| Crystal | Space group | System | Theory | Remark | Result |
|---|---|---|---|---|---|
| (010)-oriented ordered In0.2Al0.8P0.6As0.4 surface | Cm, #8 | d_slab = 8.0 Å | DFT (PBE) | - | ionization potential 5.49 eV |
| WAsBr | P63mc, #186 | - | r2SCAN+D3(BJ) | - | hole mass (harmonic mean over directions) 2.071 m_e |
| Ge3N4 | I-43d, #220 | neutral H at an interstitial site, periodic cell with 28 atoms | DFT (PBE) | - | largest shift of a host atom 0.118 Å |
| Sb4SSe3Te2 | P1 | neutral Sb vacancy (site 3 of 4), 30-atom cell, from the pure elements | MS2 | doubtful: it includes the strain energy of another functional's geometry | formation energy 1.56 eV |